Within HSE06 hybrid DFT, LaScS2 in R-3m (on the lattice of LaYS2) is found to have a computed band gap of 0.00 eV.
Within r2SCAN meta-GGA, FeRh3Al2 in P4/mmm, #123 (+1.5% [100] uniaxial strain) is found to have a density of electronic states g(E) within roughly 0.2 eV on either side of the Fermi level of 0.378 states/eV per atom, a spin polarisation near the Fermi level of -44.83 %, a maximum spin magnetic moment on a single atom of 3.449 μ_B, an E_strain of 2.049 meV per atom and a uniaxial stress σ (positive in tension) of 2.957 GPa.